First-principles data

Compound, System, Method, Remark, Activation barrier from the start of the path [eV], "Overall barrier for reaction and desorption, taken as the largest uphill energy difference from any earlier to any later state [eV]"
α-cristobalite SiO2(101) with 4.9 single silanols per nm², "reaction Si-O-H* + Zr(NMe2)4 → Si-O-Zr(NMe2)3* + HNMe2 (next cycle's ligand exchange; following O-H* + SiCl4 → O-SiCl3* + HCl and then O-SiCl3* + H2O → O-SiCl2(OH)* + HCl and then O-SiCl2(OH)* + H2O → O-SiCl(OH)2* + HCl and then O-SiCl(OH)2* + H2O → O-Si(OH)3* + HCl; the grafted Si is bonded to one O of the surface), 1.63 nm² cell", r²SCAN+rVV10, this method missed its lab check on barriers; no saddle was found; the barrier from the intact adsorbed state is unknown, 0.00, 0.73